formula	symmetry	system	theory	energy of formation [eV per atom]	experiment
orthorhombic ErZrSbO₅	Pca2₁	-	r2SCAN+rVV10	-3.1	-
Gd2Zn2O5	Pnma	-	DFT (r2SCAN)	-2.7	-
ZrRu$_{2}$O$_{5}$	Pnma	-	DFT (r2SCAN)	-2.0	-
Ta$_{3}$SiBi$_{2}$	P$\bar{1}$	nonmagnetic calculation	r2SCAN+rVV10	-0.3	-
AlTi$_{3}$O$_{6}$	Pna2$_{1}$	-	DFT (r2SCAN)	-3.2	-
Ba$_{2}$GeSiP$_{4}$	I$\bar{4}$	-	DFT (r2SCAN)	-0.8	-
ordered Sc$_{0.75}$In$_{0.25}$N	Amm2	-	DFT (r2SCAN)	-1.5	-
GeW$_{2}$S$_{6}$	C2	-	r2SCAN+rVV10	-0.7	-
GaSn$_{3}$S$_{7}$	P$\bar{1}$	nonmagnetic calculation	r2SCAN+rVV10	-0.5	-
K$_{2}$Se$_{2}$O$_{7}$	C2/c	-	hybrid DFT (HSE06)	-1.1	-
Mg$_{3}$BiAs$_{2}$P	P6$_{3}$mc	-	r2SCAN+rVV10	-0.5	-
Lu$_{2}$ZnO$_{4}$	P$\bar{3}$m1	-	DFT (r2SCAN)	-3.1	-
CuHfO$_{3}$	P2$_{1}$	-	DFT (r2SCAN)	-2.5	-
Li$_{7}$Mn$_{4}$Te$_{8}$	P3m1	-	DFT (r2SCAN)	-0.8	-
Nb$_{4}$Si	R$\bar{3}$c	nonmagnetic calculation	DFT (r2SCAN)	-0.4	-
FePdF$_{4}$	P$\bar{3}$	-	r2SCAN+U	-2.1	-
SrCaLu2O5	Cmcm	-	DFT (r2SCAN)	-3.5	-
GaZr$_{3}$N$_{5}$	C2/m	nonmagnetic calculation	DFT (r2SCAN)	-1.5	-
MgVO2	R-3m	-	DFT (r2SCAN)	-2.6	-
CaIrSb	Pnma	-	DFT (r2SCAN)	-0.8	-
CrS	F-43m	-	DFT (r2SCAN)	-0.7	CrS (phase not stated): formation enthalpy = -0.807 eV/atom (298 K)
Bi$_{2}$Cu$_{2}$Se$_{5}$	P$\bar{3}$m1	-	r2SCAN+rVV10	-0.3	-
marcasite-type sodium hyperoxide	-	-	r2SCANh	-0.8	NaO2 (Fm-3m): formation enthalpy = -260.2 kJ/mol (298 K)
Ba$_{3}$IrO$_{5}$	P4bm	-	DFT (r2SCAN)	-2.2	-